Simulation summary

Compound	Symmetry	Case	Functional	Remark	Magnetic moment [μ_B/atom]
Ag2 Al1 Mn2 S6	#12	-	LDA	-	0.45
Co1 Fe1 Sn4(1 0 0) surface	#97	12.6 Å thick film	HSE06	-	0.60
CoNiCu4	Cm	(010) surface, 7.4 Å film	LDA	-	0.30
Ba1 Ni1 O5 Yb2	#71	-	optPBE-vdW	4f moments left out	0.16
Fe2 Na2 O1 Se2	#139	-	PBEsol	-	1.08
MnSi2	I4/mmm	(001) surface, 11.0 Å film	r2SCAN	-	0.65
Cr1 Fe1 Si1 V1(1 1 0) surface	#216	6.0 Å thick film	r2SCAN	doubtful	0.83
CrCo5	Pm	-	r2SCAN	doubtful	0.95
Co1 Fe1 Ni3 Pt1 V2	#44	-	vdW-DF2	-	0.65
Al2 Ge1 Mn1	-	(001) film, thickness ≈ 8 Å, indices referred to the ordered cell, Tl substituted for the outermost Al	BEEF-vdW	-	0.59
CoCu2Al4	R-3m	(11-20) surface, 5.5 Å film	r2SCAN+rVV10	-	0.19
Co1 Ir1 Sc1 Sn1(1 1 0) surface	#216	6.7 Å thick film	r2SCAN	-	0.28
Co4 Fe1 Ni3	#160	-	GAM	-	1.48
O8 P2 Sc1 V1	#12	-	HSE06	-	0.17
F6 K1 Mn1 Rb1	#216	-	r2SCAN	-	0.33
Pd2 V1(1 0 0) surface	#71	6.7 Å thick film	HLE17	-	0.99
O2 Sn1 V1(11-20) surface	#166	4.6 Å thick film	HSE06	-	0.45
Cu1 O6 Sr2 W1(1 0 0) surface	#87	8.0 Å thick film	PBEsol	-	0.09
MgYCo4	F-43m	-	LAK	-	1.01
In6 Sc5 Ti1(0 0 1) surface	#71	6.6 Å thick film	HISS	-	0.21
Hf4MnRh3	P4/mmm	(110) surface, 6.8 Å film	HISS	-	0.35
HfCoNiGa	F-43m	(110) surface, 6.3 Å film	r2SCAN	-	0.25
Fe4PtNi	Pmmm	(110) surface, 4.2 Å film	HSE12s	-	2.49
Co5 Pt6 W1(0 1 0) surface	#65	5.7 Å thick film	r2SCAN	-	0.85